{"formula": "CeNiSi", "sg": "I41md, #109", "xc": "HSE", "calculated E_gap [eV]": 0.00}
{"formula": "SrAuAl4Ge2", "sg": "R-3m", "xc": "r²SCAN", "lightness (L*)": 72, "colour parameter a*": -4, "b* coordinate in CIELAB colour space": -4, "chroma C*": 6}
{"formula": "C8H6N2O5W", "sg": "P-1, #2", "xc": "r2SCAN+rVV10", "atomization energy per atom with SOC [eV atom⁻¹]": 5.30}
{"formula": "C6HCl6N", "sg": "Pbcm, #57", "xc": "r2SCAN+rVV10", "formation enthalpy [eV atom⁻¹]": -0.11}
{"formula": "Ir2MnZn", "sg": "Fm-3m, #225", "xc": "r²SCAN", "second-order elastic constant C11 [GPa]": 313, "second-order elastic constant C12 [GPa]": 192, "second-order elastic constant C44 [GPa]": 157}
{"formula": "hexagonal gadolinium(III) chloride", "xc": "r²SCAN", "calculated E_gap [eV]": 3.40}
{"formula": "Ga4Ni3RuY2", "sg": "P-4m2, #115", "xc": "r²SCAN", "ε2^inter(0.5 eV)": 82, "ε2^inter(0.75 eV)": 49, "ε2^inter(1 eV)": 36, "ε2^inter(1.25 eV)": 30, "ε2^inter(1.5 eV)": 22, "ε2^inter(2 eV)": 16}
{"formula": "LaNb6Sn6", "sg": "Immm, #71", "xc": "r²SCAN", "formation enthalpy [eV atom⁻¹]": -0.35}